Crystal  Symmetry  Case  Functional  Calculated Eg [eV]
LaScPS  R3m, No. 160  lattice fixed to that of LaYPS  rMS-RPBEl  0.00